| formula | symmetry | case | method | work function [eV] |
|---|---|---|---|---|
| ReMoS₄ | Pm, monoclinic | two-dimensional crystal, 1 layer | r2SCAN+SOC | 4.67 |